Q: What does r2SCAN+rVV10 give for tetragonal KNaGa2Se4 (space group I422)?
A: The total (electronic + ionic) dielectric constant is 14.

Q: What does r²SCAN give for Na5LuMo4O16 (space group I41/a)?
A: The total (electronic + ionic) dielectric constant is 8.